DFT results

Ir₃Ru (Pmmm) by HISS -> computed band gap 0.0 eV